| Crystal | Space group | System | Functional | Remark | Result |
|---|---|---|---|---|---|
| digallium pentatelluride | I4/m, #87 | Ga vacancy defect (VGa), growth conditions most conducive to defect formation | r2SCAN+rVV10 with HSE06 band edges | - | defect formation energy E^f for a mid-gap Fermi level 1.03 eV |
| AgCd2AlTe4 | I-42m | (110) surface, ending in Te over 2 Cd, from the bulk band edges | HSE06 | - | CBM depth below vacuum 3.93 eV |
| (110)-oriented CuIrSiS4 surface | Imma, #74 | outermost layer half a plane of Cu, subsurface 2 S, from the bulk band edges | HSE06 | - | CBM depth below vacuum 4.05 eV |
| TlPrMo2O8 | P4/nnc | (112) surface, ending in O over O, from the bulk band edges | HSE06 | 4f levels left out | IP 7.72 eV |
| Sc1.8In0.2Ge2O7 | C2/m | random alloy | r²SCAN | - | ΔE_f -2.67 eV atom⁻¹ |
| Mn2SiO4 | Pnma | (100) surface, ending in Mn over 2 O, from the bulk band edges | HSE06 | - | IP 5.37 eV |
| 3C-silicon carbide | - | S diffusing interstitially, 2+ charge state | CCSD(T) embedded in RPA+ | this method missed its lab check | energy barrier for migration in three dimensions 2.37 eV |
| rutile SnO2 | P42/mnm | F on O's site next to a vacancy of O | HSE06 | shallow levels aren't counted | most positive stable net charge 3 e; minimum stable defect charge q 1 e |